Computed values

r²SCAN run on orthorhombic lanthanum indate (Pnma) finished: net spin moment = 0.00 μB/atom
HSE06+D3 run on In2BaSiSeS5 (P31) finished: heat of formation = -1.11 eV per atom
r2SCAN+rVV10 run on Co-In compound CoIn3 (P42/mnm) finished: net spin moment = 0.00 μB/atom
r²SCAN run on Ba-Pd-Al compound BaPd3Al2 (P6/mmm) finished: G = 42 GPa, elastic modulus = 111 GPa
r²SCAN run on yttrium nickel telluride (Y4NiTe3) (P2/c) finished: G = 30 GPa, elastic modulus = 76 GPa
r2SCAN+rVV10 run on calcium lead bismuth telluride (Ca3Pb3Bi6Te16) (R-3m), Ag interstitial (Ag(i)) finished: Ag binding energy (one added atom) = 0.54 eV, relaxation volume of one Ag interstitial = 22.7 Å3, Δμ_tot of the cell upon incorporation of a single Ag atom = 0.00 Bohr magnetons
HSE run on SrBiO3 (P21/c) finished: calculated energy band gap = 1.19 eV
r²SCAN run on tantalum gold carbide (Ta4Au4C3) (R-3m) finished: bulk elastic modulus = 219 GPa